Computed values

compound	symmetry	case	functional	remark	result
O vacancy near the interface of monoclinic-phase HfO$_{2}$(001) on an amorphous SiO$_{2}$ layer	-	0.2 Å into the monoclinic HfO2 from interface 1, at a site bonded to 2 Hf + 1 Si	HSE06	one site in one model; this method missed its lab check; includes rebonding	vertical level above valence band of monoclinic HfO2 (charge -2 to -1) 4.45 eV; relaxation energy after the vertical transition (charge -2 to -1) 1.12 eV; mass-weighted displacement ΔQ between the charge states (-1/-2) 9.3 amu^½ Å
α-quartz SiO$_{2}$	P3$_{2}$21, trigonal	complex formed by Si-site Hf and an O vacancy (Hf$_{\mathrm{Si}}$–V$_{\mathrm{O}}$), charge +1, spin 1/2, about C1 symmetry, nucleus: O with 2 Si at 1.59 to 1.65 Å, 1.59 Å from the atom with the most spin	r2SCAN on HSE06 geometries	this charge is never the stable one; in a test radical the isotropic part was over 25% off the all-electron value	isotropic ¹⁷O hyperfine coupling a -60.5 MHz; axial ¹⁷O hyperfine coupling b (A∥ = a + 2b) -12.9 MHz
Pd	Fm$\bar{3}$m, cubic	vacancy-trapped oxygen, oxygen with 3 Pd in its first coordination shell	r2SCAN	run without spin, though r2SCAN would give the crystal moments; rough, from a coarse k-mesh	relaxation volume 0.8 Å³
zinc blende SiGe	F$\bar{4}$3m, cubic	interstitial H (H$_{\mathrm{i}}$), atomically ordered alloy, net magnetization 1 μB/cell (q = 0), 0 μB/cell (q = -1)	DD-r2SCAN	one charge is never the lowest (negative U); such barriers missed their lab check, and real ones can be far lower	Marcus capture barrier (electron capture at charge 0) 1.47 eV; Marcus capture barrier (hole capture at charge -1) 0.02 eV
an O vacancy holding one H in amorphous In-Zn oxide (In:Zn = 1:3)	-	mean over 4 sites with 2 In + 2 Zn around the site	HSE06	a learned potential made the glass; not checked against measurements; the RPA puts such levels lower in energy; some of its traps are shallow in r2SCAN, and may ionise in a larger cell	transition level below conduction band (+1/-1) -1.08 eV; transition level below conduction band (+1/-1, after any downhill hop at each charge) -1.08 eV
intermediate in the aqueous cleavage of the Ta-N bond of TaO(OH)2-NHTaO(OH)2 (a cluster model of the oxidised surface of a nitride of Ta) by HO2⁻ (keeping its O-O bond)	-	3 further explicit waters, etchant at 1 mol/L, a path on which the metal first binds the new group; at this point: with the bond whole and a new group other than water on the metal	B3LYP-D4/C-PCM	-	Ta-N distance (bond to the leaving group) 2.286 Å
Si	-	interstitial Tc (Tc$_{\mathrm{i}}$), charge -1, spin 1, about Td symmetry, nucleus: Si with 4 Si at 2.35 to 2.38 Å and 1 Tc at 2.72 Å, 2.72 Å from the atom with the most spin, mean of 6 alike	DD-PBE0 on HSE06 geometries	sensitive to the k-mesh; the isotropic part lacks core polarization	isotropic ²⁹Si hyperfine coupling a 9.59 MHz; axial ²⁹Si hyperfine coupling b (A∥ = a + 2b) -0.32 MHz
a-InGaZnO$_{4}$ cooled at a rate of 270 × 10¹² K/s	-	interstitial H (charge 0; as H on metal; nearest metals Zn at 1.7 Å, Zn at 1.9 Å, In at 2.7 Å, Ga at 2.9 Å and Ga at 3.1 Å)	LAK on r2SCAN geometries	not checked against measurements; a learned potential made the glass; the structure isn't a minimum in HSE06; this form is never the stable one in HSE06	standard deviation of the whole ESR pattern from In, Ga and H hyperfine splittings 13.6 mT; standard deviation of the whole ESR pattern from In, Ga and H hyperfine splittings (without the nucleus that adds most) 8.1 mT; participation ratio of the spin (as a share of a cell of about 170 atoms) 0.067
solid Ga(C8H20N3)H2 (C8H20N3 has SMILES CN(C)CC[N-]CCN(C)C)	-	molecular crystal, space group Pbcn, 4 formula units per primitive cell	r2SCAN+rVV10//rev-vdW-DF2	the same calculation in rev-vdW-DF2 missed its lab check on differences between like compounds	static sublimation energy (no vibrations) 90.7 kJ/mol; sublimation enthalpy at 298 K (estimated as the static energy minus 2RT) 85.7 kJ/mol
Cu diffusion along the Σ9 (221)[1-10] symmetric tilt grain boundary in fcc Au	-	-	PBEsol	the same calculation in r2SCAN missed its lab check	energy of the substitutional Cu above the most stable state of Cu there 0.00 eV; energy of the pair of substitutional Cu and a vacancy on Au sites above the most stable state of Cu there 0.58 eV; energy of the Cu interstitial or interstitialcy above the most stable state of Cu there 0.19 eV
bare NiAl(110)	-	O atom (bonded to H and C, and to Al of the surface) of intact adsorbed CF3COOH, coverage 1.08 per nm²	PBEsol ΔSCF on r2SCAN+rVV10 geometries	its lab check passed, but had no case like this	core-level O 1s binding energy (from the Fermi level, calibrated to one measured line) 533.00 eV
Pca2_1 HfO$_{2}$ (111) slab in vacuum (4 cation layers)	-	polar c axis, 45 Å² surface cell with 4 H$_{2}$O adsorbed per face and 1 H⁺ moved from the P+ face to the P− face	r2SCAN+rVV10	not checked against measurements	mean bond length of O bound to 3 cations (at the polarization's negative face) 2.12 Å; mean Bader charge of O bound to 3 cations (at the polarization's negative face) -1.32 e; mean bond length of O bound to 4 cations (at the polarization's negative face) 2.16 Å; mean Bader charge of O bound to 4 cations (at the polarization's negative face) -1.33 e; mean bond length of OH bound to 1 cation (at the polarization's negative face) 2.17 Å; mean Bader charge of OH bound to 1 cation (at the polarization's negative face) -0.69 e
gaseous CHF2CHF	-	name: 1,2,2-trifluoroethyl radical	PBE0-D3(BJ)//ωB97X-D3(BJ)	-	adiabatic ionization energy 9.34 eV
the reaction 2 MoOF4(g) + 3/2 CH3OH(g) → Mo(s) + MoO2F2(g) + 3/2 CO(g) + 6 HF(g)	-	-	ωB97M(2) with measured sublimation enthalpies	the same calculation in ωB97M-V missed its lab check	reaction enthalpy at 298 K 2.12 eV
(110)Si/SiO$_{2}$ structure	-	Si atom (bonded to 3 O at 1.62 to 1.63 Å and 1 Si at 2.55 Å; 1.3 Å from the defect's centre; 5.3 Å into the amorphous SiO2 from the interface) at an O vacancy (charge 0; 5.5 Å into the amorphous SiO2 from the interface) in a stack	r2SCAN ΔSCF on HSE06 geometries	atoms' shifts narrowly missed their lab check; one small model of the interface; the frozen core made Si's shifts 12% too large in test molecules; includes this model's interface dipole	core-level Si 2p binding-energy shift (relative to the mean line inside the Si without the defect) 3.57 eV
β-Si3N4(0001) with 6.0 NH2 and 6.0 NH per nm²	-	surface N atom (bonded to 2 H and Si, and to Hf of the adsorbate; donating an H bond to N; level with the adsorbate-free surface's top heavy atom) beside intact adsorbed HfCl4, coverage 0.67 per nm²	r2SCAN ΔSCF on r2SCAN+rVV10 geometries	its lab check passed, but had no case like this	core-level N 1s binding energy (from the vacuum level of the adsorbate-free surface, calibrated to one measured line) 402.70 eV; core-level N 1s binding-energy shift (relative to the substrate's own line) 2.28 eV; initial-state part of the N 1s shift (relative to the substrate's own line) 1.74 eV; final-state (screening) part of the N 1s shift (relative to the substrate's own line) 0.54 eV